At the MVS level, tetragonal TaHf₈ (I4/mmm, tetragonal) shows a mean density of states in a window of roughly ±0.2 eV centred on EF of 1.118 states/eV per atom. According to BEEF-vdW, rhombohedral Al₂CuTi₂ (R3m, rhombohedral) (+1% uniaxial strain along [0001]) has a mean density of states in a window of roughly ±0.2 eV centred on EF of 0.842 states/eV per atom. According to DFT-LDA, NiAs-type titanium(II) telluride has a mean density of states in a window of roughly ±0.2 eV centred on EF of 0.754 states/eV per atom and an avg. Fermi velocity vF of 2.075 10⁵ m/s. At the mTASK level, tetragonal Y₂Mg (I4/mmm, tetragonal) (+0.75% biaxial strain in the (100) plane) shows a mean density of states in a window of roughly ±0.2 eV centred on EF of 0.822 states/eV per atom and an avg. Fermi velocity vF of 3.085 10⁵ m/s. According to GGA-PBEsol, monoclinic Co₇Ti₃ (C2/m, monoclinic) (at 2.5 GPa) has a mean density of states in a window of roughly ±0.2 eV centred on EF of 1.081 states/eV per atom. According to BLYP, Y2ZrIr3 (P4/mmm) (+2% biaxial strain in the (001) plane, other dimensions held) (remark: doubtful) has a mean density of states in a window of roughly ±0.2 eV centred on EF of 0.586 states/eV per atom. According to PBEsol+SOC, cubic RuPu (Pm-3m, cubic) (+2.4% uniaxial strain along [110]) (remark: doubtful) has a mean density of states in a window of roughly ±0.2 eV centred on EF of 2.407 states/eV per atom, a largest on-site spin moment of 4.223 μ_B and a largest magnitude of the atomic orbital moment μL of 1.876 μ_B. According to r2SCAN meta-GGA, tetragonal AlGa₂ZnBa (I-4m2, tetragonal) has a mean density of states in a window of roughly ±0.2 eV centred on EF of 0.326 states/eV per atom. According to WC, cubic GaPd (Pm-3m, cubic) has a mean density of states in a window of roughly ±0.2 eV centred on EF of 0.328 states/eV per atom and an avg. Fermi velocity vF of 8.883 10⁵ m/s. At the r²SCAN-L level, orthorhombic CuSbS (Pmn2₁, orthorhombic) shows a mean density of states in a window of roughly ±0.2 eV centred on EF of 0.360 states/eV per atom. At the SOGGA11 level, tetragonal Ga₆AgBa (P4/mmm, tetragonal) (remark: doubtful) shows a mean density of states in a window of roughly ±0.2 eV centred on EF of 0.340 states/eV per atom. At the GGA-PBEsol level, tetragonal CoRh₂Ge (I4/mmm, tetragonal) shows a mean density of states in a window of roughly ±0.2 eV centred on EF of 1.008 states/eV per atom, an avg. Fermi velocity vF of 2.663 10⁵ m/s, a spin polarisation near the Fermi level of -39.86 %, a largest on-site spin moment of 1.607 μ_B, a magneto-crystalline anisotropy energy per atom (positive values indicate an easy axis) of -0.164 meV/atom and a magnetocrystalline anisotropy energy density (positive for an easy axis) of -2.053 MJ/m³. At the rVV10 level, rhombohedral SbBS (R-3m, rhombohedral) shows a mean density of states in a window of roughly ±0.2 eV centred on EF of 0.165 states/eV per atom. At the r2SCAN meta-GGA level, tetragonal InV₂Ge (P4/mmm, tetragonal) shows a mean density of states in a window of roughly ±0.2 eV centred on EF of 0.709 states/eV per atom and an avg. Fermi velocity vF of 3.861 10⁵ m/s. According to r²SCAN+SOC, cubic perovskite CuLaO₃ (at 4 GPa) has a mean density of states in a window of roughly ±0.2 eV centred on EF of 0.214 states/eV per atom. According to rev-vdW-DF2, TaMoN (P4/nmm) has a mean density of states in a window of roughly ±0.2 eV centred on EF of 0.270 states/eV per atom. According to HSE06 hybrid DFT, B2 LaMg (Pm-3m, cubic) has a mean density of states in a window of roughly ±0.2 eV centred on EF of 0.874 states/eV per atom, an avg. Fermi velocity vF of 3.842 10⁵ m/s, an arithmetic mean of the Voigt and Reuss shear moduli of 22.86 GPa, an E_Hill of 55.96 GPa, an elastic constant C11 of 47.91 GPa and an elastic constant C12 of 26.75 GPa. At the DFT-LDA level, infinite-layer nickelate NiGdO₂ shows a mean density of states in a window of roughly ±0.2 eV centred on EF of 0.434 states/eV per atom, an avg. Fermi velocity vF of 3.551 10⁵ m/s, a spin polarisation near the Fermi level of -28.33 % and a largest on-site spin moment of 6.809 μ_B. At the HISS level, orthorhombic SnIn₃Ag₂Zr₂ (Fmmm, orthorhombic) shows a mean density of states in a window of roughly ±0.2 eV centred on EF of 0.274 states/eV per atom. At the GGA-PBEsol level, ThSi2-type barium digermanide (I4₁/amd, tetragonal) shows a mean density of states in a window of roughly ±0.2 eV centred on EF of 0.372 states/eV per atom, an arithmetic mean of the Voigt and Reuss shear moduli of 24.36 GPa, an E_Hill of 62.00 GPa, an elastic constant C11 of 68.82 GPa, an elastic constant C12 of 33.86 GPa and an elastic constant C13 of 27.38 GPa. According to DFT-LDA, eta-Sn₄Au (Ccce, orthorhombic) (+3.6% shear strain between [001] and [100]) has a mean density of states in a window of roughly ±0.2 eV centred on EF of 0.430 states/eV per atom, a strain-induced change in total energy of 4.376 meV/atom and a shear stress τ of 1.504 GPa. According to rVV10, hexagonal InPt₂ (P6₃/mmc, hexagonal) (at 15 GPa) has a mean density of states in a window of roughly ±0.2 eV centred on EF of 0.293 states/eV per atom. According to BEEF-vdW, tetragonal Ag₄NiPt₅ (P4/mmm, tetragonal) (on the lattice of Pt5NiZn4) has a mean density of states in a window of roughly ±0.2 eV centred on EF of 0.776 states/eV per atom and a largest on-site spin moment of 0.827 μ_B. According to DFT-LDA, tetragonal B₄N₂AsSb (P-4m2, tetragonal) has a mean density of states in a window of roughly ±0.2 eV centred on EF of 0.125 states/eV per atom. According to DFT-LDA, monoclinic Ni₃Pd₃FeMn (C2/m, monoclinic) has a mean density of states in a window of roughly ±0.2 eV centred on EF of 0.841 states/eV per atom, a spin polarisation near the Fermi level of -34.11 % and a largest on-site spin moment of 3.377 μ_B. According to HISS, orthorhombic FeZrH (Pmma, orthorhombic) has a mean density of states in a window of roughly ±0.2 eV centred on EF of 0.188 states/eV per atom, a spin polarisation near the Fermi level of 60.32 % and a largest on-site spin moment of 1.888 μ_B. At the DFT-LDA level, trigonal Zr₃S₂Se₂Te₂ (P-3m1, trigonal) (+2% biaxial strain in the (0001) plane) shows a mean density of states in a window of roughly ±0.2 eV centred on EF of 0.175 states/eV per atom. At the DFT-LDA level, tetragonal Au₄Pt₂Ca (I4/mmm, tetragonal) (-2.4% uniaxial strain along [110]) shows a mean density of states in a window of roughly ±0.2 eV centred on EF of 0.394 states/eV per atom. At the vdW-DF-C09 level, hexagonal AlRu₃YSb (P-6m2, hexagonal) (remark: doubtful) shows a mean density of states in a window of roughly ±0.2 eV centred on EF of 0.980 states/eV per atom. At the r2SCAN meta-GGA level, tetragonal Bi₅AlBa₂ (I4mm, tetragonal) shows a mean density of states in a window of roughly ±0.2 eV centred on EF of 0.604 states/eV per atom, an arithmetic mean of the Voigt and Reuss shear moduli of 11.00 GPa, an E_Hill of 29.32 GPa, an elastic constant C11 of 55.82 GPa, an elastic constant C12 of 16.71 GPa and an elastic constant C13 of 23.51 GPa. At the HSE06 hybrid DFT level, cubic NiPdScMg (F-43m, cubic) shows a mean density of states in a window of roughly ±0.2 eV centred on EF of 0.461 states/eV per atom and an avg. Fermi velocity vF of 7.561 10⁵ m/s. At the MS-B86bl level, PtLi7 (Fm-3m) (+3% biaxial strain in the (001) plane) (remark: doubtful: the k-mesh, or the interpolation on it, may be too coarse) shows a mean density of states in a window of roughly ±0.2 eV centred on EF of 0.359 states/eV per atom.